First-principles data

Compound	System	Method	Remark	E_slab+ads − E_slab − E_ads,free [eV]
SiCl4 on the fluorinated anatase TiO2(101) surface, terminal F 5.2 nm⁻², bridging F 5.2 nm⁻²	coverage 0.86 per nm², intact	RPA+rSE@PBEsol//r2SCAN+rVV10	not checked against measurements	-0.36